Calculated properties

[r2SCAN] MoNiO3 (space group P-1, triclinic): maximum on-site magnetic moment = 1.55 μ_B, magnetization = 0.00 T, E(lowest non-FM order) − E(FM) = -27 meV per magnetic atom
[r2SCAN+U] Cu2La2O5 (space group Pbam, orthorhombic): formation energy per atom = -2.44 eV per atom
[PBEsol+DMFT at 600 K with U = 4 eV and a fixed double counting] NiCo (space group P-6m2, hexagonal), u: 4.0, double counting: fixed, bands: pbesol, kelvin: 600: minimum of the magnetic-ion character at the VBM and at the CBM (DMFT, 0 if gapless or if the gap is set by a wide band) = 0.00 %
[r2SCAN+rVV10] CuFeAsI (space group P4/nmm, tetragonal): formation energy per atom = -0.01 eV per atom
[r2SCAN+rVV10] PbCsBSe3 (space group P2_13, cubic): cell volume per atom = 31.2 Å³ per atom
[r2SCAN+rVV10] InZnTe (space group Amm2, orthorhombic): formation energy per atom = -0.34 eV per atom
[r2SCAN] Co4Pd6Pt4Be (space group I4/mmm): bulk elastic modulus = 201 GPa
[r2SCAN+rVV10] Sn2Au2O3 (space group Pm, monoclinic): ρ_calc = 11.12 g/cm3, E_hull (compound itself excluded from the hull) = 44 meV per atom, crystal binding energy relative to isolated atoms = 4.53 eV per atom, DOS at the Fermi level = 0.12 per eV per atom
[a learned potential, harmonic, on a structure that the potential relaxed and DFT didn't] Rb2NH2Cl (space group P2_1/m, monoclinic): MLIP-predicted lowest ω_opt(Γ) (< 0 if imaginary) = 45 cm⁻¹, highest zone-centre mode wavenumber from an ML force field neglecting LO/TO splitting = 3451 cm⁻¹, MLIP-predicted frequency of the softest cell-doubling mode (negative for an unstable mode) = 29 cm⁻¹, MLIP minimum phonon frequency ω_min (negative if imaginary, otherwise 0) = 0 cm⁻¹, MLIP maximum phonon frequency = 3451 cm⁻¹, ⟨ωph⟩ (ML potential) = 623 cm⁻¹
[r2SCAN] Fe2BiLaO6 (space group Pmc2_1, orthorhombic): total magnetic moment per atom = 0.00 μB/atom
[r2SCAN+U] Cu3MgSi4O12 (space group Pmma): total magnetic moment per atom = 0.00 μB/atom
[r2SCAN] Ta2TiN2 (space group R-3m, rhombohedral): ρ_calc = 12.32 g/cm3, crystal binding energy relative to isolated atoms = 7.38 eV per atom, DOS at the Fermi level = 0.415 per eV per atom
[PBEsol] Ti2CrN3 (space group Immm, orthorhombic): formation energy per atom = -1.46 eV per atom
[r2SCAN] La4As3(332) surface (space group I-43d, cubic): surface energy γ = 0.95 J/m²
[r2SCAN] Ni3BaSe4 (space group Pc, monoclinic): formation energy per atom = -0.81 eV per atom
[r2SCAN+rVV10] ScCr3As3 (space group P3m1): formation energy per atom = -0.64 eV per atom
[r2SCAN] RbPO3 (space group R3m): bulk elastic modulus = 15 GPa
[r2SCAN] Ti7Ge (space group Pnma, orthorhombic) (remark: the magnetic order is undecided): total magnetic moment per atom = 0.08 μB/atom
[HSE06] AlLiTe2 (space group Pna2_1, orthorhombic): calculated direct band gap = 3.31 eV, ρ_calc = 3.99 g/cm3, E_hull (compound itself excluded from the hull) = -52 meV per atom
[r2SCAN+rVV10] WPtSe3 (space group P312, trigonal): formation energy per atom = -0.47 eV per atom
[r2SCAN] Sr2InGaO5 (space group Pnma): ρ_calc = 5.56 g/cm3, crystal binding energy relative to isolated atoms = 5.06 eV per atom
[r2SCAN] TcLaNa13KSi4O20 (space group I-4, tetragonal): ρ_calc = 3.14 g/cm3, crystal binding energy relative to isolated atoms = 4.84 eV per atom
[r2SCAN] Lu2TeO6 (space group C2/c), no spin: ρ_calc = 8.53 g/cm3, crystal binding energy relative to isolated atoms = 5.75 eV per atom
[r2SCAN] NbSr2O4 (space group I4/mmm, tetragonal): ρ_calc = 5.40 g/cm3, crystal binding energy relative to isolated atoms = 6.10 eV per atom, DOS at the Fermi level = 0.238 per eV per atom